MACE-MPA-0+D3(BJ) (machine-learned potential) run on CaSrPCl (P4/mmm) finished: V/N = 26.5 Å^3/atom
r2SCAN run on NbW2ZrSi4 (Pm) finished: V/N = 15.3 Å^3/atom